| Crystal | Symmetry | Case | Functional | Distance from Ga to N (the 4 nearest N) [Å] | Stretching force constant between Ga and N (the 4 nearest N) [eV/Å²] |
|---|---|---|---|---|---|
| beta-silicon nitride | P6₃/m | gallium replacing silicon, charge -1 | r²SCAN | 1.88 | 12.5 |